First-principles data

orthorhombic Mo3TaV2 in No. 65; r2SCAN meta-GGA; volume per atom 15.1 Å3/atom
Pd4AuSn in C2/m, +1.5% uniaxial strain along [001]; HSEsol; volume per atom 15.6 Å3/atom
tetragonal In2Rh in No. 123; HSE06 hybrid DFT; bulk elastic modulus 109 GPa
rhombohedral Ag2Cl6NaSc in No. 146; DFT-LDA; volume per atom 22.1 Å3/atom